First-principles data

gas-phase reaction HfEt(OMe)3 → Hf(OMe)3 + Et by PBE0-D3(BJ) => r(Hf-C), leaving ligand, reactant geometry 2.224 angstrom, sum of Wiberg-Mayer bond orders to the leaving ligand 0.82, relaxed force constant of the cleaved bond, before cleavage 186 N/m, Bader fragment charge of the leaving ligand before dissociation -0.56 e, unrelaxed electronic dissociation energy 343 kJ/mol
the gas-phase reaction HfEtCl3 → HfCl3 + Et by PBE0-D3(BJ) => r(Hf-C), leaving ligand, reactant geometry 2.162 angstrom, sum of Wiberg-Mayer bond orders to the leaving ligand 0.92, relaxed force constant of the cleaved bond, before cleavage 215 N/m, Bader fragment charge of the leaving ligand before dissociation -0.46 e, unrelaxed electronic dissociation energy 352 kJ/mol
the gas-phase reaction Hf(tBu)4 → Hf(tBu)3 + tBu by PBE0-D3(BJ) => r(Hf-C), leaving ligand, reactant geometry 2.238 angstrom, sum of Wiberg-Mayer bond orders to the leaving ligand 0.78, relaxed force constant of the cleaved bond, before cleavage 167 N/m, Bader fragment charge of the leaving ligand before dissociation -0.55 e, unrelaxed electronic dissociation energy 339 kJ/mol
gas-phase reaction HfPh4 → HfPh3 + Ph by PBE0-D3(BJ) => r(Hf-C), leaving ligand, reactant geometry 2.192 angstrom, sum of Wiberg-Mayer bond orders to the leaving ligand 0.84, relaxed force constant of the cleaved bond, before cleavage 202 N/m, Bader fragment charge of the leaving ligand before dissociation -0.58 e, unrelaxed electronic dissociation energy 410 kJ/mol